Simulation summary

compound; system; functional; remark; result
amorphous In-Ga oxide (In:Ga = 1:2); O atom (bonded to 2 In and 2 Ga at 1.93 to 2.25 Å), defect-free, quenched sample 6; LAK on r²SCAN geometries; "such values missed their lab check; a learned potential made the glass"; quadrupole coupling C_Q of ¹⁷O 2.98 MHz
amorphous In-Zn oxide (In:Zn = 1:2); "O atom (bonded to 4 Zn; 2.63 Å from the defect) at interstitial H (charge -1; as a hydroxyl; nearest metals Zn at 2.2 Å, In at 2.5 Å, Zn at 2.5 Å, Zn at 2.6 Å and Zn at 2.7 Å)"; LAK on r²SCAN geometries; "such values missed their lab check; a learned potential made the glass; it may ionize in a larger cell; metals trap two of the electrons, and in HSE06 such forms are almost never as stable as charge +1; includes a lasting rearrangement of the glass"; quadrupole coupling C_Q of ¹⁷O -2.89 MHz
amorphous In-Zn-O with In:Zn = 2:1; "O atom (bonded to 1 In and 3 Zn; 3.76 Å from the defect) at an O vacancy holding one H (charge +1; as H on metal; the missing O was bonded to 3 In and 1 Zn; nearest metals In at 2.0 Å, Zn at 2.2 Å, In at 2.2 Å, In at 2.7 Å and Zn at 3.3 Å)"; r²SCAN; "such values missed their lab check; a learned potential made the glass; the sign means little, as η is near 1"; "quadrupole coupling C_Q of ¹⁷O 0.92 MHz; field-gradient asymmetry η 0.98"
amorphous multicomponent oxide with In, Ga and Zn cations in a mole ratio of 1:3:6; "O atom (bonded to 2 Ga and 1 Zn; 1.97 Å from the defect) at an O vacancy (charge +2; the missing O was bonded to 1 Ga and 2 Zn; nearest metals Zn at 2.3 Å, Zn at 2.4 Å, Zn at 2.9 Å, Ga at 3.0 Å and Ga at 3.1 Å)"; r²SCAN; "such values missed their lab check; a learned potential made the glass; includes a lasting rearrangement of the glass"; "quadrupole coupling C_Q of ¹⁷O 3.94 MHz; field-gradient asymmetry η 0.84"